[r2SCAN+rVV10] Li5Ga2C12 [P-3m1]: calculated density = 2.74 g/cm^3, energy relative to the most stable decomposition products = 20 meV per atom, cohesive energy = 5.71 eV/atom, density of states at the Fermi energy = 0.17 per eV per atom